Calculated properties

PBEsol gives zeta-dimanganese nitride a density of states within about 0.4 eV of the Fermi level of 0.792 states/eV per atom, a spin polarisation near the Fermi level of 5.19 % and a largest spin moment on one atom of 2.058 μB. Measurements on it find an ordered moment of 1.4 μB (ξ-Fe2N type, for Mn, 230 K, neutron diffraction).
GFN1-xTB (tight binding) predicts that NbS8W3 (P-6m2) (+2% uniaxial deformation along [0001], cell otherwise fixed) has a density of states within about 0.4 eV of the Fermi level of 0.267 states/eV per atom, an energy relative to the unstrained cell of 1.600 meV/atom and a uniaxial stress, positive in tension of 1.421 GPa.
PBEsol predicts that TiVW2N2 (C2) has a density of states within about 0.4 eV of the Fermi level of 0.445 states/eV per atom.
r2SCAN predicts that Al6C10Hf3Zr3 (P3m1) (under 5 GPa) has a density of states within about 0.4 eV of the Fermi level of 0.081 states/eV per atom.
rev-vdW-DF2 gives HfSe8SnZr2 (Cm) (same cell size and shape as HfZr2SnS8) a density of states within about 0.4 eV of the Fermi level of 0.174 states/eV per atom.
PBE+D3(BJ) predicts that MoReS8W2 (P-6m2) (under biaxial strain of +1% in the (0001) plane) has a density of states within about 0.4 eV of the Fermi level of 0.263 states/eV per atom, an energy relative to the unstrained cell of 2.189 meV/atom and a mean in-plane stress, positive in tension of 2.012 GPa.
optB88-vdW gives Si2CGe (P3m1) a density of states within about 0.4 eV of the Fermi level of 0.201 states/eV per atom.
LAK predicts that Al2As3N3Sb4 (P3m1) (same cell size and shape as In4Al2N3As3) has a density of states within about 0.4 eV of the Fermi level of 0.333 states/eV per atom.
PBEsol predicts that In5Ni6Pd (Imm2) has a density of states within about 0.4 eV of the Fermi level of 0.598 states/eV per atom.
PBEsol gives HfN4Zr3 (C2/m) (uniaxially strained by -1.2% along [100]) a density of states within about 0.4 eV of the Fermi level of 0.307 states/eV per atom, an energy relative to the unstrained cell of 1.890 meV/atom and a uniaxial stress, positive in tension of -4.607 GPa.
PBEsol gives AgCo6Nb3W3 (Cm) (strained +4.5% in shear between [010] and [001]) a density of states within about 0.4 eV of the Fermi level of 1.103 states/eV per atom, an energy relative to the unstrained cell of 8.263 meV/atom and a shear stress of 4.404 GPa.
LAK gives ZrTa2C3 (P-3m1) (+3.6% biaxial strain in the (0001) plane, other dimensions held) a density of states within about 0.4 eV of the Fermi level of 0.269 states/eV per atom.
PBE+D3(BJ) predicts that Mo3ReS8 (Pmm2) (under biaxial strain of -4.5% in the (010) plane) (remark: doubtful: the average over energy may be far from the value at the Fermi level itself, and can even change the other way) has a density of states within about 0.4 eV of the Fermi level of 0.213 states/eV per atom.
optB88-vdW predicts that C3NbTaTi (P-3m1) (0% unlike-species pairs, P-3m1 ordering) has a density of states within about 0.4 eV of the Fermi level of 0.316 states/eV per atom and an energy relative to the P-3m1 order with 33% unlike pairs of 10.10 meV/atom.
PBEsol gives Co9Mg5P7 (P-6) (uniaxially strained by -2% along [0001]) a density of states within about 0.4 eV of the Fermi level of 0.629 states/eV per atom, an energy relative to the unstrained cell of 2.576 meV/atom and a uniaxial stress, positive in tension of -3.183 GPa.
PBE gives Al4CuRu (P4/nmm) (under biaxial strain of -1% in the (001) plane) a density of states within about 0.4 eV of the Fermi level of 0.426 states/eV per atom, an energy relative to the unstrained cell of 1.766 meV/atom and a mean in-plane stress, positive in tension of -1.417 GPa.
PBE+D3(BJ) gives Re2V2S7Se (Pm) a density of states within about 0.4 eV of the Fermi level of 0.541 states/eV per atom.
PBE gives Co5Fe6V (Cmmm) (strained +6.75% in shear between [100] and [010]) (remark: doubtful) a density of states within about 0.4 eV of the Fermi level of 0.797 states/eV per atom, a spin polarisation near the Fermi level of -43.91 %, a largest spin moment on one atom of 2.789 μB, an energy relative to the unstrained cell of 20.19 meV/atom and a shear stress of 8.274 GPa.
PBE gives C2SiTa (P3m1) (25% unlike-species pairs, P3m1 ordering) a density of states within about 0.4 eV of the Fermi level of 0.311 states/eV per atom.
LDA gives spinel iron indium sulfide (spin polarisation off) a density of states within about 0.4 eV of the Fermi level of 0.887 states/eV per atom.
r2SCAN predicts that Co8Mo3Ti (P-4m2) has a density of states within about 0.4 eV of the Fermi level of 1.105 states/eV per atom, a spin polarisation near the Fermi level of -21.01 % and a largest spin moment on one atom of 1.639 μB.
LDA predicts that CdO6Sn5 (Pmm2) (under biaxial strain of -1% in the (001) plane) has a density of states within about 0.4 eV of the Fermi level of 0.133 states/eV per atom.
PBEsol gives GaSn11 (Cm) (under biaxial strain of -1.6% in the (001) plane) a density of states within about 0.4 eV of the Fermi level of 0.467 states/eV per atom and a mean in-plane stress, positive in tension of -1.339 GPa.
PBEsol predicts that AlCuIn (Amm2) (uniaxially strained by +1% along [100]) has a density of states within about 0.4 eV of the Fermi level of 0.342 states/eV per atom.